{"compound": "ordered WS0.5Se1.5", "space_group": "Pmn2_1", "method": "r²SCAN+rVV10", "enthalpy of formation [eV/atom]": -0.7}
{"compound": "ordered Sn0.5Ge0.5O", "space_group": "Cm", "method": "DFT-LDA", "remark": "doubtful: it includes the strain energy of another functional's geometry", "enthalpy of formation [eV/atom]": -1.2}
{"compound": "HfSnS4", "space_group": "P21/m", "method": "PET-OMat-S (machine-learned potential)", "enthalpy of formation [eV/atom]": -0.8}
{"compound": "VN (vanadium(III) nitride)", "space_group": "P6_3/mmc", "system": "starting from the P63/mmc structure", "method": "PET-OMat-S (machine-learned potential)", "enthalpy of formation [eV/atom]": -1.2, "experiment": "VN (fcc, Fm-3m): formation enthalpy -217.1 kJ/mol, or -1.125 eV/atom"}
{"compound": "NaLiS2", "space_group": "P63/mmc", "method": "DFT-LDA", "enthalpy of formation [eV/atom]": -1.1}
{"compound": "ordered Hf0.5Zr0.5I2Cl2", "space_group": "P2", "method": "PBE+D3(BJ)", "enthalpy of formation [eV/atom]": -1.6}
{"compound": "LiYZnP2", "space_group": "Pmmm", "method": "PBEsol+SOC", "remark": "doubtful: it includes the strain energy of another functional's geometry", "enthalpy of formation [eV/atom]": -0.8}
{"compound": "Fe2PtNi", "space_group": "C2/m", "method": "MACE-MPA-0 (machine-learned potential)", "enthalpy of formation [eV/atom]": -0.1}
{"compound": "Sc3AlO6", "space_group": "Cm", "method": "SevenNet-0 (machine-learned potential)", "enthalpy of formation [eV/atom]": -3.3}
{"compound": "ScBN2", "space_group": "R3m", "method": "r²SCAN+SOC", "enthalpy of formation [eV/atom]": -0.8}
{"compound": "In2Sb2STe5", "system": "sheet", "method": "r²SCAN+D3(BJ)", "remark": "doubtful: it includes the strain energy of another functional's geometry", "enthalpy of formation [eV/atom]": -0.2}
{"compound": "Pd4AuAgSn4", "space_group": "Pm", "method": "SevenNet-l3i5 (machine-learned potential)", "enthalpy of formation [eV/atom]": -0.4}